Within DFT (r2SCAN), an O atom (bonded to 2 Ga and 1 Zn; 2.34 Å from the defect) at an O vacancy (charge +2; the missing O was bonded to 3 Ga; nearest metals Ga at 2.3 Å, Ga at 2.6 Å, Ga at 2.8 Å, Ga at 2.8 Å and Zn at 2.9 Å) in amorphous 1:3:2 indium-gallium-zinc oxide (remark: such values missed their lab check; a learned potential made the glass) is found to have an oxygen-17 quadrupolar coupling C_Q of 5.76 MHz and a η<sub>Q</sub> of 0.48.
A surface Zr atom (bonded to 6 O, and to N of the adsorbate; 1.5 Å below the adsorbate-free surface's top heavy atom) beside reacted Hf(NEtMe)4 (turned into C12H33HfN4 (with H from the slab, on O and Zr)) on hydroxylated monoclinic ZrO2(-111), with 4.5 bridging OH per nm² (coverage 0.75 per nm²) was studied in PBEsol ΔSCF on r²SCAN+rVV10 geometries (remark: its lab check passed, but had no case like this; its calibration, in a metal, may not carry over; other products may be lower; less sure for a transition metal in a compound), where its binding energy E<sub>b</sub> of the zirconium 3d5/2 level with respect to the vacuum level of the surface without adsorbates (calibrated to one measured line) equals 185.88 eV.
the gas-phase reaction SbPhCl2 → SbCl2 + Ph was studied in ωB97M(2)//PBE0-D3(BJ) (remark: not checked against measurements), where its bond-breaking enthalpy at 298 K equals 294.7 kJ/mol.
polar Pca2₁ orthorhombic Hf<sub>0.5</sub>Zr<sub>0.5</sub>O<sub>2</sub> ((011) film at -3% biaxial strain, one quasi-random Hf16Zr16O64 cell, single domain, axis 1 the long one and 3 along the polarization as counted from fluorite) was studied in DFT (PBEsol) (remark: not checked against measurements), where its elastic modulus C11 equals 451 GPa, its elastic modulus C22 equals 434 GPa, its elastic modulus C33 equals 397 GPa, its elastic modulus C23 equals 150 GPa, its elastic modulus C13 equals 152 GPa and its elastic modulus C12 equals 193 GPa.
Within hybrid DFT (HSE06), iridium incorporated on the aluminum sublattice in sapphire (aluminium oxide) (net spin 1 μB at charge +1 and 0 μB at charge 0) (remark: such energies were too low in their lab check) is found to have a vertical emission energy for radiative electron capture at charge state +1 of 4.73 eV, a vertical absorption energy for exciting an electron from the defect at charge 0 to the conduction band of 6.72 eV, an E<sub>em</sub>^vert (h⁺ capture, initial q = 0) of 1.39 eV and an E<sub>abs</sub> for hole photoemission to the valence band from q = +1 (vertical) of 3.38 eV.
The nearest metal to an H on metal at an O vacancy holding one H (charge +1) in amorphous 1:1:2 indium-gallium-zinc oxide was studied in LAK ΔSCF on r²SCAN geometries (remark: not checked against measurements; a learned potential made the glass; some sites include a lasting rearrangement of the glass), where its 1-sigma scatter of the Ga 2p core-electron binding energy shift (ΔCEBE) across 5 sites where the atom concerned is gallium equals 0.22 eV and its 1-sigma scatter of the Zn 2p core-electron binding energy shift (ΔCEBE) across 9 sites where the atom concerned is zinc equals 0.26 eV.
Within a collision-limit estimate on ωB97M(2)//PBE0-D3(BJ), the gas-phase reaction [Li(OMe)]2 → 2 Li(OMe) (remark: not checked against measurements) is found to have a log10 k<sub>∞</sub> (s⁻¹), upper bound, 200 °C of -9.4, a log10 k<sub>∞</sub> (s⁻¹), upper bound, 300 °C of -4.9 and a log10 k<sub>∞</sub> (s⁻¹), upper bound, 400 °C of -1.7.
Within optB88-vdW//r²SCAN+rVV10, the reaction O-H* + Ru(EtCp)2 → O-Ru(EtCp)* + EtCpH (Ru(EtCp)2 = bis(ethylcyclopentadienyl)ruthenium) at a full inhibitor layer of butanethiol (bound by BuSH + OH* → C4H9S* + H2O; 5.2 per nm²) on a-InGaZnO<sub>4</sub> with an OH site density of 6.9 sites/nm² (1.16 nm² cell) (remark: not checked against measurements; from a constrained structure, not a true saddle; one patch of a glass that a learned potential made; the slab has a lower form) is found to have a TS energy relative to separated reactants of 4.87 eV, a barrier height measured from the adsorbed state of 5.84 eV and a shift of the transition-state energy by the inhibitor, inhibited less uninhibited surface, each at its best site of 4.55 eV.
A tungsten interstitial in tetragonal hafnium dioxide was studied in hybrid DFT (HSE06) (remark: a lower state may be missing; spin-orbit coupling matters here, and is left out; less sure for a partly filled d or f shell; the host's gap may be too narrow; this method missed its lab check), where its (4+/2+) CTL above the VBM equals 3.15 eV and its (4+/2+) CTL below the CBM equals 3.17 eV.
Cd(C<sub>2</sub>H<sub>4</sub>NO<sub>2</sub>)(H<sub>2</sub>O)<sub>4</sub>⁺ (aq) (octahedral, singlet, ligand bound by 1 amine N and 1 carboxyl O; ligand, in any protonation state: glycinate) was studied in ωB97M-V/SMD//B3LYP-D4 with 12 explicit outer waters, where its total IAO charge on the outer water molecules equals 0.20 e.
Within LC-ωPBE-D3(BJ)/SMD//B3LYP-D4 with no outer waters, the aqueous half-reaction [WO2(OH)(H2O)3]⁺ + H⁺ + e⁻ ⇌ [WO(OH)2(H2O)3]⁺ (remark: the same calculation in ωB97M-V/SMD missed its lab check; the method's mean absolute error on like measurements is 0.44 V) is found to have a standard redox potential (vs. SHE) of -0.13 V.
Within DFT (r2SCAN), GaN:Ge (P6_3mc, N_Ge = 9.2×10²⁰ cm⁻³, substitutional on 2.08% of the N sublattice) (periodic array of neutral dopants, at the undoped r2SCAN lattice, no spin-orbit coupling) (remark: not checked against measurements; the valence band edge is ill-defined) is found to have a computed mean energy of the in-gap dopant band (minority spin, VBM = 0) of 0.97 eV, a computed lowest energy of the in-gap impurity band in the minority-spin channel with respect to the valence band edge of 0.75 eV, a computed minority-spin in-gap impurity band maximum above the valence band edge of 1.13 eV, a degree of filling of the minority-spin dopant band in the forbidden gap of 67 %, a Ge character of the minority-spin in-gap impurity band of 29 % and a weight of the minority-spin in-gap impurity band on the neighbors of Ge of 24 %.
the Ge + Lu system (two neutral atoms in free space) (lowest electronic state found, relative to the separate atoms) was studied in scalar-relativistic ωB97M-V (remark: not checked against measurements), where its interatomic potential at 1.4 Å equals 29.43 eV, its interatomic potential at 1.5 Å equals 18.96 eV, its interatomic potential at 1.6 Å equals 12.10 eV, its interatomic potential at 1.8 Å equals 4.457 eV, its interatomic potential at 2 Å equals 1.036 eV and its interatomic potential at 2.2 Å equals -0.931 eV.
Within r²SCAN+rVV10//rev-vdW-DF2, the reaction Ir(C2H4)2(acac)* → Ir(C2H4)(acac)* + C2H4* on Ir(211) (acac: acetylacetonate) (remark: the same calculation in rev-vdW-DF2 missed its lab check; it probably has a faster way to split; DFT didn't follow the whole path) is found to have an activation barrier relative to the adsorbed reactant of 0.33 eV and an apparent activation energy relative to the gas-phase reactant of -3.59 eV.
P21/c HfO<sub>2</sub> with N substituting on 3.12% of anion sites, charge-balanced by O vacancies at 1.56% site concentration (clamped to the polar phase's (111) plane at 0% biaxial strain, in its own lowest orientation, Hf32O61N2 cell) was studied in r²SCAN+rVV10 (remark: the monoclinic phase is strongly distorted), where its ECN of Hf equals 6.2, its average length of bonds to Hf equals 2.116 Å, its ECN of N equals 3.7, its average length of bonds to N equals 2.132 Å, its ECN of O equals 3.2 and its average length of bonds to O equals 2.118 Å.
Within scalar-relativistic CCSD(T), the Cs + La system (two neutral atoms in free space) (lowest electronic state found, classical scattering by the repulsive part of the potential, by centre-of-mass energy) (remark: not checked against measurements; less sure, as one determinant describes the pair poorly) is found to have a transport cross section at 100 eV of 7.03 Å² and a transport cross section at 300 eV of 4.22 Å².